DFT-HSE06 gives TaZr<sub>2</sub>C<sub>2</sub> (C2/c, #15) a density of states within about 0.2 eV of the Fermi level of 0.282 states/eV per atom.

DFT (LDA) predicts that NiTaSi (F-43m, #216) (biaxially strained by +1% in the (001) plane) has a density of states within about 0.2 eV of the Fermi level of 0.738 states/eV per atom, a mean Fermi velocity of 3.833 10⁵ m/s, an energy relative to the unstrained cell of 2.784 meV/atom and a mean in-plane stress, positive in tension of 3.113 GPa.

HSE03 predicts that Ti4AgAl5 (P4/mmm) (on the lattice of Ni4AgAl5) has a density of states within about 0.2 eV of the Fermi level of 0.470 states/eV per atom.

vdW-DF-cx predicts that ZnAuLu<sub>2</sub> (Pm, #6) has a density of states within about 0.2 eV of the Fermi level of 0.664 states/eV per atom and a mean Fermi velocity of 3.358 10⁵ m/s.

HSE12 predicts that In<sub>2</sub>AuPd (P-3m1, #164) (biaxially strained by +3% in the (0001) plane) has a density of states within about 0.2 eV of the Fermi level of 0.334 states/eV per atom, a mean Fermi velocity of 11.34 10⁵ m/s, an energy relative to the unstrained cell of 17.29 meV/atom and a mean in-plane stress, positive in tension of 4.221 GPa.

DFT-r2SCAN predicts that In<sub>2</sub>Ni (Fm-3m, #225) (biaxially strained by +2% in the (001) plane) has a density of states within about 0.2 eV of the Fermi level of 0.440 states/eV per atom, a mean Fermi velocity of 9.791 10⁵ m/s, an energy relative to the unstrained cell of 7.920 meV/atom and a mean in-plane stress, positive in tension of 3.123 GPa.

DFT-r2SCAN predicts that CoYLa (Immm, #71) ([100] axis strained uniaxially by +1.6%) has a density of states within about 0.2 eV of the Fermi level of 0.856 states/eV per atom, an energy relative to the unstrained cell of 1.636 meV/atom and a uniaxial stress, positive in tension of 1.092 GPa.

DFT-PBEsol predicts that AgAuCaGe<sub>2</sub> (I-4m2, #119) has a density of states within about 0.2 eV of the Fermi level of 0.293 states/eV per atom, a shear modulus (Hill average) of 28.82 GPa, a Young's modulus (Hill average) of 77.39 GPa, an elastic constant C11 of 127.6 GPa, an elastic constant C12 of 36.52 GPa and an elastic constant C13 of 70.72 GPa.

r²SCAN+SOC gives Pt<sub>2</sub>YLa (Amm2, #38) a density of states within about 0.2 eV of the Fermi level of 0.645 states/eV per atom and a mean Fermi velocity of 4.593 10⁵ m/s.

SCAN+rVV10 predicts that GaMnV (I4mm, #107) has a density of states within about 0.2 eV of the Fermi level of 0.936 states/eV per atom and a mean Fermi velocity of 2.478 10⁵ m/s.

r²SCAN+SOC predicts that Cu<sub>3</sub>CaSi (I4mm, #107) (at the lattice parameters of CaPt<sub>3</sub>Si) has a density of states within about 0.2 eV of the Fermi level of 0.473 states/eV per atom.

DFT-HSE06 predicts that AuRhCa<sub>2</sub>N (P4/mmm, #123) has a density of states within about 0.2 eV of the Fermi level of 0.317 states/eV per atom, a shear modulus (Hill average) of 45.92 GPa, a Young's modulus (Hill average) of 116.7 GPa, an elastic constant C11 of 129.5 GPa, an elastic constant C12 of 28.80 GPa and an elastic constant C13 of 46.08 GPa.